We ran r²SCAN on interstitial F in loosely packed, low-density amorphous InGaZnO4 (5.24 g/cm³) (charge state -1, fluoride ion, bond lengths F–Zn 2.05 Å and F–In 2.19 Å) (remark: a learned potential made the glass) and found that its highest harmonic LVM wavenumber of the defect in a rigid host is 341 cm⁻¹ and its net Bader charge of that fluorine atom is -0.80 e.
We ran r²SCAN on fluorine incorporated in place of oxygen in an amorphous In-Zn-O network (In-to-Zn ratio of 2 to 1) (q = +1, In–F–In bridging fluoride, bond lengths 2.05 and 2.29 Å) (remark: a learned potential made the glass) and found that its highest harmonic LVM wavenumber of the defect in a rigid host is 460 cm⁻¹ and its net Bader charge of that fluorine atom is -0.80 e.